Calculated properties

Compound, Symmetry, System, measured, Theory, Remark, Calculated band gap [eV]
intermetallic Nb6Mo5Ru, Immm, "(001) slab, t_film = 13.5 Å", -, HISS, -, 0.00
Ni3Si (trinickel silicide), I4/mmm, "(100) slab, t_film = 7.0 Å", "bulk Ni3Si (Pm-3m): band gap = 0 eV (metallic, no gap)", HSE03, -, 0.00
CdCN2, R-3m, "(11-20) surface, 8.8 Å film", -, sX-LDA, -, 2.86
Zr2SiGeO8, I-4m2, -, -, DD-RSH-CAM, -, 8.01
Al5As2Sb3, R3m, -, -, HSE06 hybrid DFT, -, 1.28
intermetallic Sr4RhAg, -, "thin (010)-oriented layer, thickness t ≈ 14 Å (ordered-cell indices), Ca substitution at the outermost Sr sites", -, HSEsol, -, 0.00
HgAsP, P3m1, "(11-20) slab, t_film = 7.0 Å", -, mBEEF, -, 0.35
Ag3AuSb4Te4, Cm, -, -, HSE06 hybrid DFT, doubtful: it relaxed to a cell whose proportions differ from the given one's by over 8%, 0.00